First-principles data

crystal; space group; system; functional; remark; result; expt.
Zr3AlC2 MAX phase; #194; Ta_Zr defect (3-fold site), site fraction 1/24; DFT-PBEsol; -; substitution energy 0.12 eV; -
hafnium zirconium cobalt arsenide (HfZrCoAs); -; slab model of the (100) surface, ~10 Å thick, indexed on the ordered crystal's axes; optPBE-vdW; -; vacuum work function 4.22 eV; -
trigonal ordered HgS0.5Se0.5; #156; -; DFT-r2SCAN; -; "unit cell dimension a 4.286 Å; lattice parameter c 7.021 Å"; -
AuCuSn2; P-1; Ga substituting for Sn (site 3 of 3), 1 in 12; DFT-r2SCAN; -; density of electronic states g(E) within roughly 0.4 eV on either side of the Fermi level 0.328 states/eV per atom; -
orthorhombic ordered Cd0.75Hg0.25Te; #38; S_Te defect (next to 4 Cd), site fraction 1/16; DFT-PBEsol; -; substitution energy -0.32 eV; -
monoclinic TiGeO4 (100) surface; #12; 4.7-Å-thick slab; DFT-r2SCAN; -; γ_surf 1.35 J m-2; -
rhombohedral Cu3VSTe3; #160; -; DFT (LDA); -; volume 22.7 Å3/atom; -
CsGdTe4; P4/nbm; (100) surface, 10.2 Å film; DFT-r2SCAN; -; maximum site-projected spin moment 6.808 Bohr magnetons; -
orthorhombic zirconium molybdenum germanide (ZrMoGe); #62; (100) facet, 10.5-Å-thick slab; DFT-HSE06; -; calculated band-gap energy 0.00 eV; -
orthorhombic intermetallic Ca2Zn4InGa3; #21; -; r2SCAN+SOC; -; density of electronic states g(E) within roughly 0.4 eV on either side of the Fermi level 0.314 states/eV per atom; -
monoclinic iridium tin selenide (IrSnSe4); #12; nanosheet, N = 4 layers; HSE06+D3(BJ); -; vacuum work function 6.14 eV; -
GdZnAsO; P4/nmm; neutral Zn vacancy, 32-atom cell; DFT-PBEsol; doubtful; "net μ_spin per cell 55.7 Bohr magnetons; maximum site-projected spin moment 6.832 Bohr magnetons"; -
YIr3; C2/m; (100) surface, 8.6 Å film; vdW-DF-cx; -; calculated band-gap energy 0.00 eV; bulk YIr3 (R-3m): band gap = 0 eV (a metal, no gap)
rhombohedral ordered In0.125Ga0.875P; #160; Te_P defect (site 3 of 8), site fraction 1/24; OFR2; doubtful: it includes the strain energy of another functional's geometry; substitution energy 1.55 eV; -
V2MnMo; P4/mmm; -; MS2; -; density of electronic states g(E) within roughly 0.4 eV on either side of the Fermi level 0.585 states/eV per atom; -
trigonal vanadium tantalum niobium carbide (VTaNbC3); #156; neutral Vac_Ta defect (site 2 of 2), 48 atoms per supercell; BEEF-vdW; -; density of electronic states g(E) within roughly 0.4 eV on either side of the Fermi level 0.388 states/eV per atom; -